Calculated properties

formula  case  theory  remark  result
4H-SiC  Cᵢ-Cᵢ, 4H polytype, charge 0, Cs symmetry, local vibrational mode: the 6th highest of 7  r2SCAN  may lie within the host's longitudinal optical band  harmonic wavenumber 967 cm-1
β-Si₃N₄(0001) covered with NH₂ (6.0 nm⁻²) and NH (6.0 nm⁻²)  band of the bend of NH bonded to two Si (the lower in wavenumber of 2 such; one mode per cell) at the reacting site before the step N-H* + Hf(NEtMe)4 → N-Hf(NEtMe)3* + HNEtMe, 1.5 nm² supercell  rev-vdW-DF2  such values missed their lab check in r2SCAN+rVV10  harmonic wavenumber 785 cm-1
amorphous SiO2 with 4.1 OH per nm²  band of the O-H stretch of hydrogen-bonded OH bonded to Si (one mode per cell) at the reacting site before the step O-H* + O-MoCl4* → (O)2MoCl3* + HCl (earlier: MoCl5 binds at O-H and loses Cl as HCl), 1.5 nm² cell  rev-vdW-DF2  such values missed their lab check in r2SCAN+rVV10; one small patch, and a learned potential made the glass  harmonic wavenumber 3538 cm-1
Si(001)-(2×1) surface terminated with hydrogen except at the reaction site  band of the Ge-H stretch of GeH bonded to three Si (one mode per cell) at the reacting site before the step I* + H* → HI(g) (at facing atoms of two dimer rows (Si-I and Ge-H)), 2.4 nm² supercell  r2SCAN+rVV10  -  harmonic wavenumber 2085 cm-1; anharmonic wavenumber (Morse estimate) 2005 cm-1; harmonic wavenumber with D in place of H 1484 cm-1
monoclinic HfO₂  Ta_Hf-Hᵢ, charge 0, C1 symmetry, local vibrational mode: the 2nd highest of 3  HSE06 at r2SCAN's lattice  -  harmonic wavenumber 1285 cm-1
(0001)-oriented α-Al₂O₃ with a hydroxylated surface (15.3 bridging OH sites/nm²)  band of the bend of OH bonded to two Al (the 2nd highest in wavenumber of 3 such; 2 modes per cell) at the reacting site before the step O-H* + SiMe3(NMe2) → O-SiMe3* + HNMe2, 1.4 nm² supercell  PBEsol  such values missed their lab check in r2SCAN+rVV10; less sure, as it couples to atoms that were held  harmonic wavenumber (intensity-weighted mean) 778 cm-1